First-principles data

Within PBE, Ba3B6SnGeO16 (P1) (remark: doubtful) is found to have an orientationally averaged effective hole mass (harmonic average) of 6.681 m0.